First-principles data

hybrid DFT (HSE06) run on RuTiO₃ [No. 148], neutral Ti on the Ru site (TiRu), cell size N_atoms = 40 finished: calculated largest E_g near the Fermi energy = 1.701 eV, calculated E_gap (HOMO-LUMO) = 0.000 eV